{"compound": "Ta3Mo3Al2C4", "space_group": "P-3m1, no. 164", "method": "SOGGA", "N(E) within ~0.4 eV of E_F [states/eV per atom]": 0.455}